DFT results

Calculations on a Ga atom (with a share of the trapped electrons; neighbours O at 1.87, 1.93 and 1.98 Å; nearest metal Zn at 2.39 Å; 4.47 Å from the defect) at interstitial H (charge -1; as a hydroxyl; nearest metals Ga at 2.4 Å, Zn at 2.5 Å, Zn at 2.6 Å, In at 2.7 Å and In at 2.8 Å) in amorphous InGaZnO4 (cooled at 3 K/ps) with HSE06 on r2SCAN geometries (remark: such values missed their lab check; a learned potential made the glass; metals trap two of the electrons, and in HSE06 such forms are almost never as stable as charge +1; includes a lasting rearrangement of the glass) yield a ⁷¹Ga quadrupole coupling C_Q (eQV_zz/h) of -22.5 MHz and an asymmetry parameter η of the electric field gradient tensor of 0.68.